First-principles data

Ti5Al2C3 MAX phase
functional: DFT-r2SCAN
volume: 13.2 Å³ per atom

KTlGeS3 (C2/m)
functional: r²SCAN+rVV10
formation energy: -0.81 eV per atom

Ba5Bi3F (Pnma)
functional: DFT-HSE06
remark: with a line 92% as strong at 51 cm⁻¹
frequency of the strongest Raman line in HSE06: 59 cm⁻¹

GaO (Imm2)
functional: DFT-r2SCAN
lattice thermal conductivity in its best direction at 300 K by the Boltzmann equation in r2SCAN: 43.22 W/(m K)

Sc2HfSe4 (Cmmm)
functional: DFT-r2SCAN
ratio of the second-greatest to the greatest of the three principal plasma energies: 0.82
share of sunlight that a flat surface absorbs: 61 %
transmittance of daylight through a film 200 nm thick: 10 %
plasmonic quality −ε1/ε2 at 555 nm: 0.00
reflectance at 555 nm: 18 %
contrast of the reflectance between polarisations at 555 nm: 4 points

CaAl2S4 (R-3m)
functional: r²SCAN+rVV10
density: 2.38 g/cm³
energy above competing phases: 120 meV/atom
cohesive energy: 4.67 eV/atom

ZrTi3Ge2 (I4mm)
functional: DFT-r2SCAN
shear modulus: 71 GPa
Young's modulus: 180 GPa

Ti4SiN3 (P6_3/mmc)
functional: linear response in r²SCAN
electron-phonon coupling λ: 0.64